| crystal | symmetry | theory | result |
|---|---|---|---|
| cubic K$_2$SnH$_6$ | Fm-3m, no. 225 | r2SCAN with the gap of HSE06, with independent particles | extinction coefficient k of the film at 193 nm 1.30; Re(ñ) of the film at 193 nm 2.64 |
| orthorhombic Pd$_3$AuO$_4$ | Cmmm, no. 65 | r2SCAN, with independent particles | extinction coefficient k of the film at 193 nm 1.62; Re(ñ) of the film at 193 nm 2.00 |
| HfGeO4 | I41/a | r2SCAN with the gap of HSE06, with independent particles | extinction coefficient k of the film at 193 nm 0.06; Re(ñ) of the film at 193 nm 2.57 |
| Sb2SiO5 | Cmc21 | r2SCAN+rVV10 with the gap of HSE06, with independent particles | extinction coefficient k of the film at 193 nm 1.02; Re(ñ) of the film at 193 nm 2.35 |
| triclinic BiZn$_4$Sb$_7$O$_{16}$ | P1, no. 1 | r2SCAN+rVV10 with the gap of HSE06, with independent particles | extinction coefficient k of the film at 193 nm 1.13; Re(ñ) of the film at 193 nm 2.13 |
| cubic TiV$_2$O$_7$ | Pa-3, no. 205 | r2SCAN with the gap of HSE06, with independent particles | extinction coefficient k of the film at 193 nm 1.24; Re(ñ) of the film at 193 nm 1.54 |
| triclinic Sb$_2$O$_2$BrF | P-1, no. 2 | r2SCAN+rVV10 with the gap of HSE06, with independent particles | extinction coefficient k of the film at 193 nm 1.26; Re(ñ) of the film at 193 nm 2.07 |
| monoclinic Ca$_3$Ga$_4$Al$_7$ | C2/m, no. 12 | r2SCAN, with independent particles | extinction coefficient k of the film at 193 nm 2.11; Re(ñ) of the film at 193 nm 0.59 |
| orthorhombic LaSiO | Cmcm, no. 63 | r2SCAN, with independent particles | extinction coefficient k of the film at 193 nm 1.67; Re(ñ) of the film at 193 nm 1.79; layer thickness d (OD = 3, λ = 193 nm) 64 nm |
| hexagonal ThAu$_2$Sn | P6$_3$/mmc, no. 194 | r2SCAN, with independent particles | extinction coefficient k of the film at 193 nm 2.05; Re(ñ) of the film at 193 nm 1.55; layer thickness d (OD = 3, λ = 193 nm) 53 nm |
| tetragonal LiAgIn$_2$S$_4$ | I-4, no. 82 | r2SCAN+rVV10 with the gap of HSE06, with independent particles | extinction coefficient k of the film at 193 nm 1.26; Re(ñ) of the film at 193 nm 2.57 |
| PrIr2Si2 | Pnma | r2SCAN, with independent particles | extinction coefficient k of the film at 193 nm 1.99; Re(ñ) of the film at 193 nm 1.91; layer thickness d (OD = 3, λ = 193 nm) 53 nm |
| orthorhombic ordered AlTiTa$_{0.5}$Nb$_{0.5}$O$_6$ | Pma2, no. 28 | r2SCAN with the gap of HSE06, with independent particles | extinction coefficient k of the film at 193 nm 1.25; Re(ñ) of the film at 193 nm 2.25 |
| tetragonal MnRuAl$_3$ | P4mm, no. 99 | r2SCAN, with independent particles | extinction coefficient k of the film at 193 nm 2.37; Re(ñ) of the film at 193 nm 2.07; layer thickness d (OD = 3, λ = 193 nm) 44 nm |
| hexagonal SrTa$_2$N$_4$ | P6$_3$, no. 173 | r2SCAN with the gap of HSE06, with independent particles | extinction coefficient k of the film at 193 nm 1.16; Re(ñ) of the film at 193 nm 2.24 |
| GaNbO4 | C2/m | r2SCAN with the gap of HSE06, with independent particles | extinction coefficient k of the film at 193 nm 0.97; Re(ñ) of the film at 193 nm 2.81 |
| Gd2Y2O4TeF2 | P21/c | r2SCAN with the gap of HSE06, with independent particles | extinction coefficient k of the film at 193 nm 1.14; Re(ñ) of the film at 193 nm 2.10 |
| rhombohedral HfGeCl$_6$ | R3, no. 146 | r2SCAN with the gap of HSE06, with independent particles | extinction coefficient k of the film at 193 nm 0.86; Re(ñ) of the film at 193 nm 1.99 |
| YMg3N3 | P63/mmc | r2SCAN with the gap of HSE06, with independent particles | extinction coefficient k of the film at 193 nm 1.29; Re(ñ) of the film at 193 nm 2.53 |
| rhombohedral strontium zinc oxysulfide | R3m, no. 160 | r2SCAN with the gap of HSE06, with independent particles | extinction coefficient k of the film at 193 nm 1.12; Re(ñ) of the film at 193 nm 2.72 |
| GaAl3N4 | Pm | r2SCAN with the gap of HSE06, with independent particles | extinction coefficient k of the film at 193 nm 0.22; Re(ñ) of the film at 193 nm 2.57 |
| cubic Cs$_2$SnH$_6$ | Fm-3m, no. 225 | r2SCAN with the gap of HSE06, with independent particles | extinction coefficient k of the film at 193 nm 1.00; Re(ñ) of the film at 193 nm 1.97 |
| monoclinic ordered NiTa$_{0.25}$Nb$_{0.75}$SbO$_6$ | P2, no. 3 | r2SCAN+U with the gap of HSE06, with independent particles | extinction coefficient k of the film at 193 nm 1.12; Re(ñ) of the film at 193 nm 2.24 |
| monoclinic ThCN | C2/m, no. 12 | r2SCAN with the gap of HSE06, with independent particles | extinction coefficient k of the film at 193 nm 1.69; Re(ñ) of the film at 193 nm 2.15 |
| orthorhombic CaDy$_3$Ni$_6$P$_6$O$_2$ | Pmma, no. 51 | r2SCAN, with independent particles | extinction coefficient k of the film at 193 nm 1.26; Re(ñ) of the film at 193 nm 2.16 |
| orthorhombic rhodium vanadate | Cmcm, no. 63 | r2SCAN with the gap of HSE06, with independent particles | extinction coefficient k of the film at 193 nm 1.58; Re(ñ) of the film at 193 nm 2.82 |
| orthorhombic La$_2$HPO$_2$ | Cmcm, no. 63 | r2SCAN+D4 with the gap of HSE06, with independent particles | extinction coefficient k of the film at 193 nm 1.18; Re(ñ) of the film at 193 nm 2.61 |
| cubic ordered Ba$_2$GaTa$_{0.125}$Nb$_{0.875}$O$_6$ | Fm-3m, no. 225 | r2SCAN with the gap of HSE06, with independent particles | extinction coefficient k of the film at 193 nm 1.15; Re(ñ) of the film at 193 nm 2.22 |
| LiAlTe2 | I-42d | r2SCAN+rVV10 with the gap of HSE06, with independent particles | extinction coefficient k of the film at 193 nm 2.24; Re(ñ) of the film at 193 nm 2.09 |
| In5ON4 | P-3m1 | r2SCAN, with independent particles | extinction coefficient k of the film at 193 nm 1.21; Re(ñ) of the film at 193 nm 1.97 |
| monoclinic Ca$_2$LuTaN$_4$ | P2/c, no. 13 | r2SCAN with the gap of HSE06, with independent particles | extinction coefficient k of the film at 193 nm 1.03; Re(ñ) of the film at 193 nm 2.43 |
| rhombohedral CuZnSeBr | R3m, no. 160 | r2SCAN with the gap of HSE06, with independent particles | extinction coefficient k of the film at 193 nm 0.98; Re(ñ) of the film at 193 nm 2.64 |